DFT results

Hf<sub>2</sub>W<sub>3</sub>Al (R-3m)
functional: r²SCAN
density: 14.53 g cm⁻³
formation energy with respect to competing phases: 96 meV per atom
cohesive energy of the solid: 6.86 eV per atom
density of states at the Fermi level: 0.96 per eV per atom

Na5Ca7Co4N12 (Pm)
functional: GGA-PBEsol
density: 3.28 g cm⁻³
formation energy with respect to competing phases: 65 meV per atom
density of states at the Fermi level: 0.52 per eV per atom

Fe2GaTe (P63/mmc)
functional: GGA-PBEsol
density: 5.90 g cm⁻³
formation energy with respect to competing phases: 128 meV per atom
density of states at the Fermi level: 0.68 per eV per atom

LiTiV2F15 (R3c)
functional: r2SCAN+U+rVV10
density: 3.21 g cm⁻³
formation energy with respect to competing phases: 38 meV per atom

AcRh2Ge2 (I4/mmm), no spin
functional: r²SCAN
density: 9.71 g cm⁻³
cohesive energy of the solid: 5.33 eV per atom
density of states at the Fermi level: 0.466 per eV per atom

ZnLi2GeS4 (Pc, monoclinic)
functional: r²SCAN
density: 2.90 g cm⁻³
formation energy with respect to competing phases: -24 meV per atom
cohesive energy of the solid: 3.58 eV per atom
lab value: ZnLi2GeS4 (α, orthorhombic): density 2.922 g/cm³ (X-ray density)

Mg<sub>2</sub>Rh<sub>3</sub>Sb<sub>2</sub> (R3m)
functional: r2SCAN+rVV10
density: 8.31 g cm⁻³
formation energy with respect to competing phases: -38 meV per atom
cohesive energy of the solid: 4.45 eV per atom
density of states at the Fermi level: 0.18 per eV per atom

ordered In<sub>1.5</sub>Ga<sub>13.5</sub>SnO<sub>24</sub> (P1)
functional: r2SCANh
density: 6.10 g cm⁻³

Pr3Ni3Sb4 (I-43d)
functional: r²SCAN
density: 7.91 g cm⁻³
formation energy with respect to competing phases: 62 meV per atom
density of states at the Fermi level: 0.75 per eV per atom

Sr<sub>21</sub>B<sub>6</sub>N<sub>20</sub> (Pm)
functional: r²SCAN
density: 4.20 g cm⁻³
cohesive energy of the solid: 4.63 eV per atom

NaTi<sub>3</sub>VO<sub>3</sub> (R3m)
functional: r2SCAN+rVV10
density: 4.74 g cm⁻³
formation energy with respect to competing phases: 84 meV per atom
cohesive energy of the solid: 5.74 eV per atom
density of states at the Fermi level: 0.17 per eV per atom

alpha-LiGaO<sub>2</sub>
functional: r2SCAN+rVV10
density: 5.18 g cm⁻³
formation energy with respect to competing phases: 18 meV per atom
cohesive energy of the solid: 4.82 eV per atom
lab value: LiGaO2 (orthorhombic, Pna21): density 4.17 g/cm³ (single crystal)

Sr<sub>4</sub>AgO<sub>4</sub>(O<sub>2</sub>) (C2/c)
functional: r²SCAN
density: 5.41 g cm⁻³
formation energy with respect to competing phases: 95 meV per atom
cohesive energy of the solid: 4.64 eV per atom

Na<sub>15</sub>CuMo<sub>8</sub>O<sub>32</sub> (R-3m)
functional: r²SCAN
density: 3.81 g cm⁻³
formation energy with respect to competing phases: 12 meV per atom
cohesive energy of the solid: 4.96 eV per atom

Rb<sub>2</sub>CuNbTe<sub>4</sub> (Fddd)
functional: r2SCAN+rVV10
density: 4.81 g cm⁻³
formation energy with respect to competing phases: 0 meV per atom
cohesive energy of the solid: 3.60 eV per atom

Lu2VO4(AsO4) (I-4m2)
functional: r2SCAN+rVV10
density: 6.66 g cm⁻³
cohesive energy of the solid: 6.29 eV per atom

Na4MgNiTi2O8 (P4/mmm)
functional: r2SCAN+U
density: 3.99 g cm⁻³
formation energy with respect to competing phases: 295 meV per atom

Sc<sub>2</sub>Nb<sub>2</sub>AlC<sub>2</sub>Cl (P-6m2)
functional: r²SCAN
density: 5.06 g cm⁻³
formation energy with respect to competing phases: 36 meV per atom
cohesive energy of the solid: 6.11 eV per atom
density of states at the Fermi level: 0.19 per eV per atom

AlMo(PO<sub>4</sub>)<sub>3</sub> (R-3)
functional: r²SCAN
density: 3.09 g cm⁻³
formation energy with respect to competing phases: 10 meV per atom
cohesive energy of the solid: 5.58 eV per atom

Cs<sub>5</sub>Nb<sub>12</sub>O<sub>32</sub> (Cm)
functional: r²SCAN
density: 4.62 g cm⁻³
formation energy with respect to competing phases: 30 meV per atom
cohesive energy of the solid: 6.32 eV per atom
density of states at the Fermi level: 0.10 per eV per atom

LaIrIn (Pnma)
functional: r²SCAN
density: 10.66 g cm⁻³
formation energy with respect to competing phases: -21 meV per atom
cohesive energy of the solid: 5.26 eV per atom
density of states at the Fermi level: 0.59 per eV per atom

SrYGa2As3 (P3m1)
functional: r²SCAN
density: 5.17 g cm⁻³
formation energy with respect to competing phases: 66 meV per atom
cohesive energy of the solid: 3.90 eV per atom

Be<sub>3</sub>SiPS<sub>2</sub>Cl<sub>3</sub> (Pna2<sub>1</sub>)
functional: r2SCAN+rVV10
density: 2.33 g cm⁻³
cohesive energy of the solid: 4.20 eV per atom

Ta<sub>7</sub>Nb<sub>2</sub>Pb<sub>2</sub> (I4/mmm)
functional: r²SCAN
density: 13.83 g cm⁻³
cohesive energy of the solid: 6.67 eV per atom
density of states at the Fermi level: 0.961 per eV per atom